Calculated properties

| Compound | System | Functional | Remark | Energy of adsorption, negative when adsorption is favorable [eV] |
|---|---|---|---|---|
| ruthenocene (RuCp2) on the adsorbate-free Ir(111) surface | associative (non-dissociative) adsorption at 0.98 nm⁻² | r2SCAN+rVV10 | this method missed its lab check; partly dissociated, with a bond stretched by over 18%; at best metastable, as a reacted form is lower in r2SCAN+rVV10 | -1.61 |
| SiH3(NMe2) adsorbed on bare bixbyite Y2O3(111) | coverage 0.52 per nm², intact | r2SCAN+rVV10 | not checked against measurements | -1.80 |